DFT results

Mg2NiGa8 [P4/mmm], neutral Ga vacancy (site 1 of 3), 33-atom cell, from the pure elements by r²SCAN -> formation energy -0.2 eV
Mg5ZnO6 [P-3m1], neutral O vacancy (site 3 of 3), 48-atom cell, from the pure elements by PBEsol -> formation energy 5.3 eV
demicheleite-(Cl) (bismuth sulfochloride), neutral bismuth monovacancy, 24-atom simulation cell, with respect to the elemental phases by MACE-MPA-0+D3(BJ) (machine-learned potential) (remark: doubtful: it relaxed to a cell whose proportions differ from the given one's by over 8%) -> formation energy 3.0 eV
tetragonal Sr<sub>3</sub>ScIn<sub>12</sub> [P4/mmm], neutral indium monovacancy (site 5 of 5), 32-atom simulation cell, with respect to the elemental phases by PET-OMat-S (machine-learned potential) -> formation energy 0.9 eV
orthorhombic ZrTi<sub>6</sub>VN<sub>4</sub> [Amm2], neutral nitrogen monovacancy (next to 5 Ti and 1 V), 24-atom simulation cell, with respect to the elemental phases by SevenNet-l3i5 (machine-learned potential) -> formation energy 4.5 eV
tetragonal Y<sub>2</sub>O<sub>2</sub>BrI [P4mm], neutral bromine monovacancy, 48-atom simulation cell, with respect to the elemental phases by vdW-DF2 (remark: doubtful: it includes the strain energy of another functional's geometry) -> formation energy 4.4 eV
Ti2CrCo [P4/mmm], neutral Ti-on-Co antisite, 32-atom cell, from the pure elements by PBEsol -> formation energy 1.4 eV
monoclinic SnPtS<sub>3</sub>Te [Cm], neutral sulfur monovacancy (site 3 of 6), 24-atom simulation cell, with respect to the elemental phases by r²SCAN (remark: doubtful: it includes the strain energy of another functional's geometry) -> formation energy 1.9 eV
triclinic Bi<sub>5</sub>SbSe<sub>2</sub>Te<sub>7</sub> [P1], neutral bismuth on the tellurium site (site 6 of 7), 30-atom simulation cell, with respect to the elemental phases by PET-OMat-S+D3(BJ) (machine-learned potential) -> formation energy 1.2 eV
Sc8FeCu2 [C2/m], neutral Sc interstitial, 33-atom cell, from the pure elements by PET-OMat-S (machine-learned potential) -> formation energy 2.2 eV
tetragonal Ir<sub>3</sub>NiSi<sub>2</sub> [P-4m2], neutral iridium monovacancy (site 3 of 3), 24-atom simulation cell, with respect to the elemental phases by r²SCAN+rVV10 -> formation energy 2.0 eV
rhombohedral AlBN<sub>2</sub> [R3m], neutral boron on the aluminum site, 52-atom simulation cell, with respect to the elemental phases by PBEsol -> formation energy -0.2 eV
orthorhombic Zr<sub>2</sub>NiSi<sub>3</sub> [Fmmm], neutral zirconium monovacancy (next to 2 Ni and 10 Si), 24-atom simulation cell, with respect to the elemental phases by LDA (remark: doubtful: it includes the strain energy of another functional's geometry) -> formation energy 4.2 eV
Ta2CrMn8Al [P3m1], neutral Mn vacancy (next to 3 Al, 6 Mn and 3 Ta), 36-atom cell, from the pure elements by r²SCAN (remark: doubtful) -> formation energy 1.9 eV
triclinic AgHgF<sub>6</sub> [P-1], neutral fluorine interstitial, 32-atom simulation cell, with respect to the elemental phases by PBEsol -> formation energy 0.6 eV
MgPbSe2 [P-1], neutral Se vacancy (next to 3 Mg and 3 Pb), 32-atom cell, from the pure elements by r²SCAN -> formation energy 2.7 eV
rhombohedral Ba<sub>3</sub>Cu<sub>3</sub>Si<sub>2</sub> [R-3m], neutral barium monovacancy (18-fold site), 32-atom simulation cell, with respect to the elemental phases by HSE06 (remark: doubtful: it includes the strain energy of another functional's geometry) -> formation energy 0.5 eV
tetragonal Mg<sub>3</sub>La<sub>4</sub>Ag [P4/mmm], neutral silver monovacancy, 32-atom simulation cell, with respect to the elemental phases by r²SCAN+SOC (remark: doubtful: it includes the strain energy of another functional's geometry) -> formation energy 1.2 eV
orthorhombic Ir<sub>5</sub>RhAl<sub>6</sub> [Cmmm], neutral nitrogen at an interstitial site, 36-atom simulation cell, with respect to the elemental phases by PBEsol -> formation energy 3.2 eV
hexagonal W<sub>2</sub>Ru<sub>3</sub>Ir<sub>3</sub> [P-6m2], neutral tungsten on the ruthenium site, 24-atom simulation cell, with respect to the elemental phases by r²SCAN -> formation energy 0.9 eV
monoclinic InAlB<sub>2</sub>N<sub>4</sub> [Pm], neutral aluminum on the indium site, 32-atom simulation cell, with respect to the elemental phases by PET-OMat-S (machine-learned potential) -> formation energy -3.9 eV
double perovskite Ba<sub>2</sub>LuSbO<sub>6</sub>, neutral helium at an interstitial site, 40-atom simulation cell, with respect to the elemental phases by MACE-MPA-0 (machine-learned potential) -> formation energy 0.6 eV
hexagonal ordered W<sub>0.25</sub>Mo<sub>0.75</sub>S<sub>2</sub> [P-6m2], neutral sulfur monovacancy (site 4 of 4), 48-atom simulation cell, with respect to the elemental phases by HSE06+D3(BJ) (remark: doubtful: it includes the strain energy of another functional's geometry) -> formation energy 3.9 eV
Re2SeTe3 [No. 2], neutral vacant selenium site (Va_Se), 36-atom supercell, referenced to the pure elements by rVV10 -> formation energy 3.2 eV
orthorhombic Cd<sub>2</sub>Zn<sub>3</sub>S<sub>2</sub>Se<sub>3</sub> [Imm2], neutral sulfur on the selenium site (next to 4 Zn), 30-atom simulation cell, with respect to the elemental phases by optPBE-vdW (remark: doubtful: it includes the strain energy of another functional's geometry) -> formation energy -0.5 eV
hexagonal Hf<sub>5</sub>TiN<sub>6</sub> [P-6m2], neutral titanium monovacancy, 48-atom simulation cell, with respect to the elemental phases by SevenNet-0 (machine-learned potential) -> formation energy 4.1 eV
GeSi13 [C2], neutral H interstitial, 56-atom cell, Ge-rich by r²SCAN (remark: doubtful: it includes the strain energy of another functional's geometry) -> formation energy 1.7 eV
trigonal TaNb<sub>3</sub>V<sub>2</sub>C<sub>3</sub> [P3m1], neutral carbon monovacancy (next to 3 Ta and 3 V), 36-atom simulation cell, with respect to the elemental phases by HSE06 (remark: doubtful: it includes the strain energy of another functional's geometry) -> formation energy 3.3 eV
TiCoSi [P4/nmm], neutral Co-on-Si antisite, 24-atom cell, from the pure elements by PBEsol -> formation energy 2.4 eV
orthorhombic KCuHfS<sub>3</sub> [Cmcm], neutral hafnium on the copper site, 36-atom simulation cell, with respect to the elemental phases by r²SCAN+rVV10 -> formation energy 0.8 eV
trigonal Sc<sub>3</sub>PdCu<sub>8</sub> [P3m1], neutral scandium monovacancy (next to 12 Cu, 3 Pd and 1 Sc), 36-atom simulation cell, with respect to the elemental phases by PBEsol -> formation energy 3.5 eV
triclinic Y<sub>6</sub>RuI<sub>10</sub> [P-1], neutral oxygen at an interstitial site, 34-atom simulation cell, with respect to the elemental phases by MACE-MPA-0 (machine-learned potential) -> formation energy -4.3 eV